[DFT-PBEsol] 3C-CSi in F-43m, S interstitial, in the lowest form on its migration path (remark: depends on the cell's size; not checked against measurements): P_min (q = 0), lowest principal value of the elastic dipole tensor P_ij (P > 0 for expansion) = 8.5 eV, P_2 (q = 0), elastic dipole tensor eigenvalue with P_1 ≤ P_2 ≤ P_3 (positive for expansion) = 15.3 eV, largest eigenvalue of the defect force-dipole tensor at charge 0 (positive when the defect expands the lattice) = 48.6 eV
[DD-r²SCAN] ferroelectric orthorhombic HfO2, H–Sc complex (H(i)–Sc(Hf)), in its lowest form at each charge (remark: not checked against measurements): P_min (q = 0), lowest principal value of the elastic dipole tensor P_ij (P > 0 for expansion) = -0.5 eV, P_2 (q = 0), elastic dipole tensor eigenvalue with P_1 ≤ P_2 ≤ P_3 (positive for expansion) = 2.6 eV, largest eigenvalue of the defect force-dipole tensor at charge 0 (positive when the defect expands the lattice) = 4.9 eV
[DD-r²SCAN] HfO4Zr in Pc, Ti–Al complex (Ti(Hf)–Al(Zr)), an ordered alloy, in its lowest form at each charge (remark: the pair may not be bound; the supercell may bias an open shell's anisotropy; not checked against measurements): lowest principal value of the elastic dipole tensor for q = -3, E_F = E_VBM (positive = expansive) = -2.3 eV, median eigenvalue of P_ij for q = -3 and E_F = E_v (positive = lattice expansion) = 2.3 eV, highest principal component of the elastic dipole tensor, P_max (charge state -3, Fermi level at the valence band maximum, positive for expansion of the host) = 12.1 eV
[DD-r²SCAN] AlN, Ge–Ge complex (Ge(Al)–Ge(Al)), in its lowest form at each charge (remark: the pair may not be bound; not checked against measurements): lowest principal value of the elastic dipole tensor for q = +2, E_F = E_VBM (positive = expansive) = -5.8 eV, median eigenvalue of P_ij for q = +2 and E_F = E_v (positive = lattice expansion) = -5.7 eV, highest principal component of the elastic dipole tensor, P_max (charge state +2, Fermi level at the valence band maximum, positive for expansion of the host) = 14.7 eV
[DFT-HSE06] corundum (Al2O3), Ca–C complex (Ca(Al)–C(O)), in its lowest form at each charge (remark: not checked against measurements): lowest principal value of the elastic dipole tensor for q = +1, E_F = E_VBM (positive = expansive) = 20.5 eV, median eigenvalue of P_ij for q = +1 and E_F = E_v (positive = lattice expansion) = 25.5 eV, highest principal component of the elastic dipole tensor, P_max (charge state +1, Fermi level at the valence band maximum, positive for expansion of the host) = 41.8 eV
[DFT-HSE06] wurtzite GaN in P63mc, Fe on Ga's site next to P on N's site, in its lowest form at each charge (remark: not checked against measurements): lowest principal value of the elastic dipole tensor for q = +1, E_F = E_VBM (positive = expansive) = 8.3 eV, median eigenvalue of P_ij for q = +1 and E_F = E_v (positive = lattice expansion) = 20.5 eV, highest principal component of the elastic dipole tensor, P_max (charge state +1, Fermi level at the valence band maximum, positive for expansion of the host) = 20.5 eV